First-principles data

At the r2SCAN level, In3Ga5As8 in R3m, rhombohedral shows a calculated widest gap near the Fermi level of 0.236 eV and a calculated gap between filled and empty levels of 0.236 eV.